{"compound": "glassy InGaZnO4", "system": "O atom (bonded to 1 In, 1 Ga and 1 Zn; 2.87 Å from the defect) at an O vacancy holding two H (charge 0; as two H on metals; the missing O was bonded to 2 In, 1 Ga and 1 Zn; nearest metals In at 2.1 Å, Zn at 2.2 Å, Ga at 2.3 Å, In at 2.6 Å and Zn at 3.0 Å)", "method": "LAK on r2SCAN geometries", "remark": "such values missed their lab check; a learned potential made the glass", "¹⁷O quadrupolar coupling constant C_Q [MHz]": 4.86}